First-principles data

Task: estimate the PBEsol result for orthorhombic Pt2GeSi (Pmc21, no. 26) (+1.6% strain along [100], no Poisson relaxation).
Answer: D(E) averaged from about 0.2 eV below to about 0.2 eV above E_F 0.236 states/eV per atom, strain energy 2.826 meV/atom and uniaxial stress (+ tensile, − compressive) 3.762 GPa